* tetragonal CaZn4Al2 [#139], neutral N interstitial, 28-atom host supercell, chemical potentials taken from the elemental phases: DFT-PBEsol formation energy -0.49 eV
* tetragonal Rb2Sc2Bi2Se [#139]: DFT-r2SCAN density of states within about 0.4 eV of the Fermi level 0.249 states/eV per atom